{"compound": "CaRuSi3", "space_group": "Cmmm", "method": "optB86b-vdW", "remark": "doubtful: it includes the strain energy of another functional's geometry", "formation enthalpy [eV per atom]": -0.42}
{"compound": "W5Ta", "space_group": "P4/mmm", "system": "+2% biaxial strain in the (001) plane", "method": "SCAN", "average volume per atom [Å^3/atom]": 16.2}
{"compound": "In2GaP2As", "space_group": "I4mm", "method": "MACE-MPA-0 (machine-learned potential)", "formation enthalpy [eV per atom]": 0.02}
{"compound": "NbRu3", "space_group": "P63/mmc", "method": "HISS+SOC", "N(E) within ~0.2 eV of EF [states/eV per atom]": 0.807}
{"compound": "Xe", "space_group": "Im-3m", "system": "at 2 GPa", "method": "LDA+SOC", "CBM effective mass [mₑ]": 0.32}
{"compound": "Hf5TiC4N2", "space_group": "C2/m", "method": "PET-OMat-S (machine-learned potential)", "average volume per atom [Å^3/atom]": 11.9}
{"compound": "TlIF6", "space_group": "R-3m", "method": "r²SCAN", "average volume per atom [Å^3/atom]": 18.8}
{"compound": "BeCaO2", "space_group": "I-42d", "system": "+0.5% biaxial strain in the (001) plane", "method": "HSE06", "calculated Eg [eV]": 6.66}
{"compound": "TlHgNO3Cl2", "space_group": "P63/mmc", "method": "PBEsol", "CBM effective mass [mₑ]": 1.18}
{"compound": "BaGe4O9", "space_group": "P321", "system": "+0.8% biaxial strain in the (11-20) plane", "method": "r²SCAN", "static relative permittivity": 10.6}
{"compound": "LuMn2Ge2", "space_group": "I4/mmm", "method": "PBEsol+SOC", "net spin moment [μB per atom]": 0.90}
{"compound": "SiSe2", "space_group": "Ibam", "system": "at 4 GPa", "method": "LAK", "50th-percentile optical transition energy [eV]": 6.684}
{"compound": "Mg2NiCd", "space_group": "Fm-3m", "system": "on the lattice of Mg2NiCu", "method": "r²SCAN", "bulk modulus [GPa]": 138}
{"compound": "Cd2Hg2Te3S", "space_group": "P1", "system": "-1% uniaxial strain along [001]", "method": "HSE06", "calculated Eg [eV]": 0.71}
{"compound": "Hf8Ru3Pd", "space_group": "P4/mmm", "method": "LDA", "remark": "doubtful: it includes the strain energy of another functional's geometry", "formation enthalpy [eV per atom]": -0.47}
{"compound": "TiW2MoCo8", "space_group": "P3m1", "method": "MACE-MPA-0 (machine-learned potential)", "average volume per atom [Å^3/atom]": 12.2}